cristobalite-type germania (space group P4<sub>1</sub>2<sub>1</sub>2)
functional: HSE06
calculated energy band gap: 5.55 eV
experiment: GeO2 (rutile, P42/mnm): band gap 4.68 eV

WCo<sub>3</sub>Si<sub>5</sub> (space group I-4m2), biaxially strained by +1.6% in the (001) plane, cell otherwise fixed
functional: HSE06
calculated energy band gap: 0.00 eV

In2B2As3Sb (space group Fmm2), at 1 GPa
functional: HSE06
calculated energy band gap: 0.00 eV

AuAsTe (space group C2/c)
functional: HSE06
calculated energy band gap: 1.02 eV

SnPtS4 (space group P2/m)
functional: rVV10
calculated energy band gap: 0.72 eV

Ge<sub>2</sub>S<sub>5</sub> (space group C2/m)
functional: r2SCAN0
calculated energy band gap: 2.64 eV

K<sub>2</sub>CdCl<sub>4</sub> (space group C2/m)
functional: HSE06
calculated energy band gap: 5.08 eV

Chevrel-phase Mo<sub>3</sub>S<sub>4</sub>, applied [11-20]–[0001] shear of +1.5%
functional: GAM
calculated energy band gap: 0.00 eV
experiment: unstrained Mo3S4 (Mo6PbS8 type, R-3): band gap 0 eV (a metal, no gap)

B<sub>2</sub>PN (space group Pm)
functional: B3PW91
calculated energy band gap: 2.70 eV

RbSeO2F (space group P21/m), +0.8% biaxial strain in the (001) plane
functional: PBEsol
calculated energy band gap: 3.33 eV

Ni<sub>3</sub>Pb (space group Pm-3m)
functional: r2SCAN
calculated energy band gap: 0.00 eV

BaSrAu<sub>4</sub>Sn<sub>4</sub> (space group P4mm)
functional: LDA
calculated energy band gap: 0.00 eV

Ca<sub>2</sub>Se<sub>3</sub> (space group P-1), fixed Ba<sub>2</sub>Se<sub>3</sub> cell
functional: HSE06
calculated energy band gap: 1.57 eV

CrZn12 (space group Im-3), on the lattice of CrAl12
functional: PBEsol
calculated energy band gap: 0.00 eV

RbMoO<sub>3</sub>Cl (space group P2<sub>1</sub>/m)
functional: HSE06
calculated energy band gap: 0.74 eV

Pb3O4 (space group Pbam)
functional: HSE06
calculated energy band gap: 2.04 eV
experiment: Pb3O4 (red lead, P42/mbc): band gap 2.14 eV

CBrN (space group Pmmn)
functional: HSE06+D3
calculated energy band gap: 6.49 eV

C<sub>10</sub>H<sub>8</sub>BCl<sub>2</sub>N<sub>2</sub> (space group P-1)
functional: HISS
calculated energy band gap: 0.27 eV

BaHSeI (space group P6<sub>3</sub>mc)
functional: PBEsol+D3(BJ)
calculated energy band gap: 3.26 eV

CaCo<sub>2</sub>O<sub>3</sub> (space group Cmmm)
functional: BEEF-vdW
calculated energy band gap: 0.00 eV

Pb<sub>3</sub>Hg<sub>3</sub>S<sub>2</sub>Te<sub>4</sub> (space group P3m1), fixed Cd<sub>3</sub>Hg<sub>3</sub>S<sub>2</sub>Te<sub>4</sub> cell
functional: HSE06
calculated energy band gap: 0.00 eV

MnFe3Ni12 (space group P4/mmm), +1% uniaxial strain along [110], other dimensions held
functional: HSE06
calculated energy band gap: 0.00 eV

FeCoNi<sub>6</sub> (space group Cmcm), (010)-plane biaxial strain: +0.5%
functional: HSE06
calculated energy band gap: 0.00 eV

ordered In<sub>0.8</sub>Al<sub>0.2</sub>N (space group Cm)
functional: HSE06
calculated energy band gap: 1.11 eV